Simulation summary

RbAt (#221); r²SCAN+rVV10; magnetization M 0.00 Bohr magnetons per atom
Mg<sub>3</sub>HgB<sub>6</sub>O<sub>13</sub> (#160); r2SCAN meta-GGA; magnetization M 0.00 Bohr magnetons per atom
Ca<sub>2</sub>CuAl<sub>2</sub>Si<sub>3</sub> (#156); r2SCAN meta-GGA; magnetization M 0.00 Bohr magnetons per atom
Al<sub>8</sub>O<sub>7</sub>Cl<sub>8</sub> (#2); r²SCAN+rVV10; magnetization M 0.00 Bohr magnetons per atom
HfSiO<sub>4</sub> (#141); r²SCAN+rVV10; magnetization M 0.00 Bohr magnetons per atom
Ir<sub>5</sub>Pt<sub>6</sub>Cu<sub>4</sub> (#156); r2SCAN meta-GGA; magnetization M 0.00 Bohr magnetons per atom
SrB<sub>2</sub>Se<sub>4</sub> (#66); r2SCAN meta-GGA; magnetization M 0.00 Bohr magnetons per atom
NaLi<sub>2</sub>Ge<sub>3</sub>SeS<sub>5</sub> (#2); HSEsol; magnetization M 0.00 Bohr magnetons per atom
W<sub>3</sub>Ni<sub>2</sub>Ir<sub>3</sub> (#38); r2SCAN meta-GGA; magnetization M 0.00 Bohr magnetons per atom
Co6GaAlB6 (Cmcm); r2SCAN meta-GGA (remark: the magnetic order is undecided); magnetization M 0.00 Bohr magnetons per atom
LiAl<sub>2</sub>AsS<sub>2</sub> (#119); r²SCAN+rVV10; magnetization M 0.00 Bohr magnetons per atom
Ag2ZnSiO4 (Pc); r2SCAN meta-GGA; magnetization M 0.00 Bohr magnetons per atom
Zn2GaPN4 (P21); r2SCAN meta-GGA; magnetization M 0.00 Bohr magnetons per atom
KLiCu<sub>2</sub>Si<sub>4</sub>O<sub>12</sub> (#12); r²SCAN+U; magnetization M 0.00 Bohr magnetons per atom
CoNiSi (#62); r2SCAN meta-GGA; magnetization M 0.21 Bohr magnetons per atom
ordered CdTe<sub>0.75</sub>Se<sub>0.25</sub> (#121); r²SCANh; magnetization M 0.00 Bohr magnetons per atom
Zr2Co3Al (P63/mmc); r2SCAN meta-GGA; magnetization M 0.18 Bohr magnetons per atom
LiBeVO<sub>4</sub> (#82); r²SCANh; magnetization M 0.00 Bohr magnetons per atom
PtGeO<sub>4</sub> (#65); r2SCAN meta-GGA; magnetization M 0.00 Bohr magnetons per atom
Pd<sub>3</sub>Cu<sub>2</sub>Au<sub>10</sub> (#8); r2SCAN meta-GGA; magnetization M 0.00 Bohr magnetons per atom
Pd<sub>7</sub>SnSi<sub>2</sub> (#139); r2SCAN meta-GGA; magnetization M 0.00 Bohr magnetons per atom
Ba4Ti6O13N (Fmm2); r2SCAN meta-GGA; magnetization M 0.00 Bohr magnetons per atom
MoCr<sub>2</sub>C<sub>2</sub> (#62); r2SCAN meta-GGA; magnetization M 0.00 Bohr magnetons per atom
Li<sub>16</sub>Ca<sub>8</sub>Si<sub>7</sub>O<sub>28</sub>(O<sub>2</sub>)<sub>2</sub> (#121); HSE06 hybrid DFT; magnetization M 0.00 Bohr magnetons per atom